Simulation summary

Crystal	Space group	Case	Method	Result	experiment
CoBC4N4	P42/mmc	-	DFT (r2SCAN)	density 1.08 g/cm³; energy above competing phases 432 meV/atom; cohesive energy 5.90 eV/atom	-
RbHgCl3	P63/mmc	-	DFT (r2SCAN)	density 4.34 g/cm³; energy above competing phases 52 meV/atom; cohesive energy 2.38 eV/atom	-
Na2PuF6	P3	-	DFT (r2SCAN)	density 6.01 g/cm³; energy above competing phases 7 meV/atom; cohesive energy 4.73 eV/atom	-
sudburyite (palladium antimonide)	P6_3/mmc	-	DFT (r2SCAN)	density 9.19 g/cm³; energy above competing phases -33 meV/atom; cohesive energy 3.75 eV/atom; states at Fermi level 0.41 per eV per atom	density 9.37 g/cm³ (sudburyite, directly measured)
Na2MgSiS4	I-4	-	r2SCAN+rVV10	density 2.09 g/cm³; cohesive energy 3.94 eV/atom	-
CoCl2	I-42d	-	r2SCAN+U	density 2.74 g/cm³; energy above competing phases 47 meV/atom	CoCl2 (hexagonal, R-3m): density 3.36 g/cm³ (298 K)
double perovskite strontium copper tungstate	-	-	r2SCAN+U	density 6.93 g/cm³; energy above competing phases 16 meV/atom	-
Zr3N3I2	Immm	-	r2SCAN+rVV10	density 5.70 g/cm³; energy above competing phases 222 meV/atom; cohesive energy 5.94 eV/atom; states at Fermi level 0.11 per eV per atom	-
CrThS3	Pnma	-	DFT-PBEsol	density 6.66 g/cm³; states at Fermi level 0.16 per eV per atom	-
titanium monosulfide (TiS)	P-6m2	-	DFT (r2SCAN)	density 4.45 g/cm³; energy above competing phases -125 meV/atom; states at Fermi level 0.15 per eV per atom	TiS (P63/mmc): density 4.46 g/cm³
double perovskite strontium aluminum tantalate	Fm-3m	spin polarisation off	DFT-PBE	density 6.57 g/cm³; cohesive energy 6.41 eV/atom	-
TlFeO2	I-42d	-	DFT (r2SCAN)	density 7.40 g/cm³; energy above competing phases 30 meV/atom; cohesive energy 4.43 eV/atom	-
UO2(OH)2·2H2O	P21/c	-	r2SCAN+rVV10	density 3.94 g/cm³; energy above competing phases 41 meV/atom; cohesive energy 4.55 eV/atom	-
AgCoF5	C2/c	-	DFT (r2SCAN)	density 4.53 g/cm³; energy above competing phases -5 meV/atom; cohesive energy 3.52 eV/atom	-
Pt3Se2Br2	Immm	-	r2SCAN+rVV10	density 9.10 g/cm³; energy above competing phases 27 meV/atom; cohesive energy 4.15 eV/atom	-
MgMn5Te8	P-3m1	-	r2SCAN+rVV10	density 5.83 g/cm³; energy above competing phases 86 meV/atom; cohesive energy 3.27 eV/atom	-
cesium tetrachloromanganate(II) (Cs2MnCl4)	I4/mmm	-	r2SCAN+U+rVV10	density 3.51 g/cm³; energy above competing phases -3 meV/atom	-
TaOs3	P6_3/mmc	-	DFT-PBE	density 20.57 g/cm³; energy above competing phases 23 meV/atom; cohesive energy 8.45 eV/atom; states at Fermi level 1.30 per eV per atom	-
LaTiTaO6	P312	-	DFT-PBE	density 6.21 g/cm³; energy above competing phases 8 meV/atom; cohesive energy 7.22 eV/atom	-
Tl3Ta3O6(BO3)2	P-62m	-	DFT (r2SCAN)	density 8.48 g/cm³; energy above competing phases 5 meV/atom; cohesive energy 6.34 eV/atom	-
Cs3Cu2Br5	P2_1/m	-	r2SCAN+rVV10	density 4.35 g/cm³; energy above competing phases 21 meV/atom; cohesive energy 3.17 eV/atom	-
CaMoF6	P-1	-	r2SCAN+U	density 2.99 g/cm³	-
nickel oxide (NiO)	P-3m1	-	r2SCAN+U	density 6.76 g/cm³; energy above competing phases 17 meV/atom	NiO (Fm-3m): density 6.8 g/cm³ (crystallised)
La2NiFeO6	R-3	-	r2SCAN+U	density 6.88 g/cm³; states at Fermi level 0.12 per eV per atom	-
Cu2WO4	I41/a	-	DFT (r2SCAN)	density 4.22 g/cm³; energy above competing phases 176 meV/atom; cohesive energy 5.24 eV/atom	-
SrAuP	P6_3/mmc	-	DFT (r2SCAN)	density 7.55 g/cm³; cohesive energy 3.92 eV/atom; states at Fermi level 0.04 per eV per atom	-
TlPbF3	R3c	-	r2SCAN+rVV10	density 8.14 g/cm³; energy above competing phases 39 meV/atom; cohesive energy 3.89 eV/atom	-
BaNiN	Pnma	-	DFT (r2SCAN)	density 5.86 g/cm³; energy above competing phases -46 meV/atom; cohesive energy 4.42 eV/atom; states at Fermi level 0.12 per eV per atom	-
Ba2TiO4	Ama2	-	DFT (r2SCAN)	density 5.00 g/cm³; energy above competing phases 56 meV/atom; cohesive energy 6.10 eV/atom	Ba2TiO4 (P21/c): density 5.3 g/cm³ (pycnometric)
WSBr	F-43m	-	r2SCAN+D4	density 7.94 g/cm³; energy above competing phases 28 meV/atom	-
CuMn(HF2)2F2	P2_1/c	-	r2SCAN+U	density 3.31 g/cm³; energy above competing phases 34 meV/atom	-
kapellasite (Cu3Zn(OH)6Cl2)	-	-	r2SCAN+rVV10	density 3.72 g/cm³; energy above competing phases 6 meV/atom; cohesive energy 3.71 eV/atom	-